Calculated properties

* orthorhombic Ba2SiO4(101) surface (space group No. 62), top layer 2 O, then Ba: r2SCAN occupied surface-state energy referenced to the valence band top 0.67 eV, onset of empty surface states below the bulk CB edge 1.71 eV, mean of the two principal surface stresses (tension positive) 0.1 N/m
* 4H-SiC, Al on the Si site neighboring Cl on the C site: HSE06 complex binding energy (positive means attraction) for EF at the VBM 1.82 eV, complex binding energy (positive means attraction) for EF at midgap 1.98 eV, complex binding energy (positive means attraction) for EF at the CBM 0.63 eV, complex binding energy (positive means attraction) for neutral defects 3.68 eV